First-principles data

r2SCAN predicts that a neutral Cu vacancy in Au5Ag2Cu (C2/m) (32-atom cell, from the pure elements) has a defect formation energy of 0.3 eV.
r2SCAN+SOC predicts that Nb_W in Zr₃WN₆ (Cmc2₁) (site fraction 1/4) (remark: doubtful: it includes the strain energy of another functional's geometry) has a substitution energy E_sub of 0.5 eV.
BEEF-vdW predicts that Ti₄NiGaN₂(112̄0) (P6̄m2) (7.4-Å-thick slab) has a workfunction of 3.5 eV.
HSE06 predicts that ScGe₂(100) (Cmcm) (7.7-Å-thick slab) has a workfunction of 3.2 eV.
r2SCAN gives HfCo₆Ga₅(010) (Cmmm) (6.1-Å-thick slab) (remark: doubtful) a magnetic moment per atom of 0.4 Bohr magnetons per atom.
PET-MAD-S 1.6 (machine-learned potential) predicts that Hᵢ× in Nb₂Pt₉Au (P4/mmm) (24-atom simulation cell, with respect to the elemental phases) has a defect formation energy of 0.8 eV.
rMS-RPBEl predicts that a neutral Al vacancy in Ba2AlTe4 (P21/m) (28-atom cell, from the pure elements) (remark: doubtful: it includes the strain energy of another functional's geometry) has a defect formation energy of 3.5 eV.
vdW-DF2 predicts that Ag_Cu× in Ba₄Ag₃Cu (Pmm2) (32-atom simulation cell, with respect to the elemental phases) (remark: doubtful: it includes the strain energy of another functional's geometry) has a defect formation energy of -0.4 eV.